Calculated properties

At the DFT-HSE06 level, a N–N defect pair (N_O–N_O) in bixbyite In2O3 (charge +3, spin 1/2, about C1 symmetry, nucleus: In with 5 O at 2.09 to 2.18 Å, 3.58 Å from the atom with the most spin) (remark: the isotropic part lacks core polarization) shows a Fermi contact hyperfine parameter a of ¹¹⁵In of 9.70 MHz and an axial hyperfine parameter b for indium-115 (with A∥ = a + 2b) of 1.74 MHz.